Simulation summary

Calculations on ReFe4Co4Ni intermetallic in No. 99 with SevenNet-l3i5 (machine-learned potential) (remark: doubtful: it relaxed to a cell whose proportions differ from the given one's by over 8%) yield a ΔHf of -0.01 eV/atom. With SCAN+rVV10, we obtain for manganese bismuth phosphide (Mn6Bi2P) in No. 189 a ΔHf of 0.01 eV/atom. With PBEsol, we obtain for cobalt ruthenium palladium germanide (CoRu2PdGe4) in No. 6 a ΔHf of -0.34 eV/atom. Calculations on Au5In intermetallic in No. 10 with LDA yield a ΔHf of -0.09 eV/atom. Calculations on lanthanum ruthenium lead silicide (La2Ru2PbSi) in No. 99 with OFR2 (remark: doubtful: it includes the strain energy of another functional's geometry) yield a ΔHf of -0.53 eV/atom. Calculations on barium lithium antimonide (BaLi4Sb2) in No. 166 with MACE-MPA-0 (machine-learned potential) yield a ΔHf of -0.77 eV/atom. With BEEF-vdW, we obtain for CuGeP2 in Ama2 (remark: doubtful: it includes the strain energy of another functional's geometry) a ΔHf of -0.02 eV/atom. Calculations on VPt2SSe5 in No. 156 (spins ferromagnetic) with mBEEF (remark: doubtful: it includes the strain energy of another functional's geometry) yield a ΔHf of -0.43 eV/atom. With r2SCAN, we obtain for In3Al2Sb2As3 in No. 44 a ΔHf of -0.36 eV/atom. Calculations on InB3P4 in No. 8 with RPA@r2SCAN yield a ΔHf of 0.07 eV/atom. With PBEsol, we obtain for Cu2Au2In3Sn intermetallic in No. 25 a ΔHf of -0.10 eV/atom. Calculations on Cd2Zn2STe3 in No. 160 with r2SCAN+D4 (remark: doubtful: it includes the strain energy of another functional's geometry) yield a ΔHf of -0.54 eV/atom.